formula  symmetry  functional  result
CrSiF6·4H2O  P21/c  r2SCAN+U+rVV10  energy separation to the next valence band of the same spin 0.00 eV
FeSr2SbO6  No. 225  r2SCAN+U  energy separation to the next valence band of the same spin 0.21 eV
PuCaNa2O4  No. 10  DFT (r2SCAN)  energy separation to the next valence band of the same spin 0.12 eV
KCr2SnO8  P1  r2SCAN+U  energy separation to the next valence band of the same spin 1.89 eV
TaCs2I5Cl  No. 107  r2SCAN+rVV10  energy separation to the next valence band of the same spin 1.08 eV
manganese(II) sulfide (MnS)  No. 38  DFT (r2SCAN)  energy separation to the next valence band of the same spin 0.36 eV
Cu2Rb3Cl7  No. 68  r2SCAN+rVV10  energy separation to the next valence band of the same spin 0.63 eV
PuSc3Rb4Te8  No. 166  r2SCAN+rVV10  energy separation to the next valence band of the same spin 0.11 eV
VTl4Br7  No. 12  r2SCAN+U+rVV10  energy separation to the next valence band of the same spin 0.21 eV
CsNiS3C3N3  No. 14  DFT (r2SCAN)  energy separation to the next valence band of the same spin 0.00 eV
Co2CeCsBr8  No. 148  r2SCAN+U+rVV10  energy separation to the next valence band of the same spin 1.00 eV; absolute energy difference between the majority- and minority-spin VBMs 0.97 eV
WScBa2O6  No. 166  r2SCAN+U  energy separation to the next valence band of the same spin 2.44 eV
TcSc6O12  No. 148  DFT (r2SCAN)  energy separation to the next valence band of the same spin 1.23 eV
CoTl2Cl4  No. 11  r2SCAN+U+rVV10  energy separation to the next valence band of the same spin 0.06 eV
NpCe3K3S8  No. 166  r2SCAN+rVV10  energy separation to the next valence band of the same spin 0.00 eV; absolute energy difference between the majority- and minority-spin VBMs 2.07 eV
Na2Ni2FeO6  C2/m  r2SCAN+U  energy separation to the next valence band of the same spin 0.28 eV
RbLi3Np2S6  C2/m  r2SCAN+rVV10  energy separation to the next valence band of the same spin 0.03 eV
PuAg2LiO4  No. 10  DFT (r2SCAN)  energy separation to the next valence band of the same spin 0.20 eV
NiCuF4  No. 14  r2SCAN+U  energy separation to the next valence band of the same spin 0.52 eV
W3CrLi4O12  No. 1  r2SCAN+U  energy separation to the next valence band of the same spin 0.98 eV
Cm2H4Se  No. 166  DFT (r2SCAN)  energy separation to the next valence band of the same spin 1.47 eV
Bi2CeK3Te6  No. 12  r2SCAN+rVV10  energy separation to the next valence band of the same spin 0.96 eV; absolute energy difference between the majority- and minority-spin VBMs 0.96 eV
Rb4La3CeS8  R-3m  r2SCAN+rVV10  energy separation to the next valence band of the same spin 2.01 eV; absolute energy difference between the majority- and minority-spin VBMs 2.00 eV
PuRhMgO6  No. 163  DFT (r2SCAN)  energy separation to the next valence band of the same spin 0.11 eV